When the band of the scissor of AsH2 bonded to Si (one mode per cell) at the reacting site after the step AsH3(g) → AsH2* + H* (at neighbouring atoms of two dimers in one row (bare Si and bare Ge)) on clean Si(001)-(2×1) surface (computational cell 2.4 nm² in area) is calculated with rev-vdW-DF2 (remark: not checked against measurements; the product may have lower forms), the per-cell infrared absorption intensity for light polarized normal to the surface is 0.2 km/mol.
When the band of the O-H stretch of hydrogen-bonded OH bonded to Si (the lower in wavenumber of 2 such; one mode per cell) at the reacting site after the step O-H* + SiMe2(NMe2)2 → O-SiMe2(NMe2)* + HNMe2 on α-cristobalite SiO2(101) with 4.9 single silanols per nm² (1.6 nm² cell) is calculated with DFT-PBEsol (remark: not checked against measurements; the product may have lower forms; rough, from few k-points), the IR intensity per cell summed over both in-plane directions is 1500 km/mol.